DFT results

## MoSiZr(0 0 1) (space group Pnma), 4.1 Å thick
HSE03 results
density of states N(E) averaged over approximately EF ± 0.2 eV: 0.904 states/eV per atom

## AgPdZn2(1 1 0) (space group Fm-3m), 10.8 Å thick
rev-vdW-DF2 results
remark: doubtful: it includes the strain energy of another functional's geometry
surface energy per unit area: 1.17 J/m^2

## GeNi3RuSi (space group Pm)
DFT-r2SCAN results
E_f: -0.40 eV/atom

## As2In5NP2 (space group Cm), neutral As on the P site (site 2 of 2), supercell of 30 atoms
DFT-HSE06 results
calculated highest occupied to lowest unoccupied eigenvalue gap: 0.097 eV